compound  symmetry  method  remark  total magnetic moment per atom [μB/atom]
CsCu4SeS2  P4/mmm  r²SCAN  -  0.00
cubic BeTcSc2  Fm-3m  r²SCAN  -  0.00
RbBi2Br7  P-1  r2SCAN+rVV10  -  0.00
cubic Ni2P  Fm-3m  GGA-PBEsol  -  0.00
orthorhombic InK2RbP2  Ibam  r2SCAN+rVV10  -  0.00
triclinic PbBrCl3  P-1  r2SCAN+rVV10  -  0.00
hexagonal BiPbRh2  P-6m2  r²SCAN  -  0.00
monoclinic Th2PdTe6  Pm  r2SCAN+rVV10  -  0.00
tetragonal Co2YNaO4  P4/mmm  r²SCAN  -  0.00
Mg2Ti4C3O3  P-3m1  r²SCAN  -  0.00
orthorhombic WSnO4  Pnna  r²SCAN  -  0.00
cubic Zn3Pt4Ge5  P-43m  r²SCAN  -  0.00
tetragonal ThP2  I4mm  r²SCAN  -  0.00
tetragonal Sn2Au3Li3  P-4m2  GGA-PBEsol  -  0.00
tetragonal Al4GaZr2Li  P4/mmm  r²SCAN  -  0.00
hexagonal AuLi2Sb  P6_3/mmc  r2SCAN+rVV10  -  0.00
PaTaMo2  Fm-3m  GGA-PBEsol  -  0.00
monoclinic PtPd2HgS4  P2_1/c  r²SCAN  -  0.00
beta-SbBr3  -  r2SCAN+rVV10  -  0.00
tetragonal In2MgLi  I4/mmm  GGA-PBEsol  -  0.00
orthorhombic PbTlTe2Cl2  Cmcm  r2SCAN+rVV10  -  0.00
trigonal ordered TlHg0.5Zn0.5S2  P3m1  r2SCAN+rVV10  -  0.00
HfB12  Fm-3m  GGA-PBEsol  -  0.00
hexagonal NiCaAs  P-6m2  r²SCAN  -  0.00
orthorhombic ZnAgTm  Pnma  r²SCAN  4f moments left out  0.00
tetragonal PdKH4  P4/mmm  r²SCAN  -  0.00
n = 3 Ruddlesden-Popper Mn3Ca4O10  -  r2SCAN+U  -  0.00
Pb(OH)Br  R3m  r²SCAN  -  0.00
rhombohedral AuSi3P3  R3m  r2SCAN+rVV10  -  0.00
tetragonal Mg4CaGe3  P4/mmm  r²SCAN  -  0.00
orthorhombic RhNb  Pmma  r²SCAN  -  0.00
tetragonal HfMgH4  P4/mmm  r²SCAN  -  0.00